Task: estimate the r2SCAN+rVV10 result for PbBeF4 (space group Pnma).
Answer: magnetic moment 0.00 Bohr magnetons per atom

Q: What does r2SCAN+rVV10 give for BSI (space group No. 29)?
A: The magnetic moment is 0.00 Bohr magnetons per atom.

Q: What does r2SCAN meta-GGA give for Ga7As3O18 (space group No. 2)?
A: The magnetic moment is 0.00 Bohr magnetons per atom.

Q: What does r2SCAN meta-GGA give for HfIr3 (space group No. 194)?
A: The magnetic moment is 0.00 Bohr magnetons per atom.

Q: What does r2SCAN meta-GGA give for HgBe7Te8 (space group No. 1)?
A: The magnetic moment is 0.00 Bohr magnetons per atom.

Q: What does r2SCAN+rVV10 give for Rb3Sr2TaO6 (space group No. 12)?
A: The magnetic moment is 0.00 Bohr magnetons per atom.

Task: estimate the r2SCAN+rVV10 result for Y5GaTe4 (space group No. 15).
Answer: magnetic moment 0.00 Bohr magnetons per atom

Task: estimate the r2SCAN meta-GGA result for Ni7Ga (space group No. 225).
Answer: magnetic moment 0.51 Bohr magnetons per atom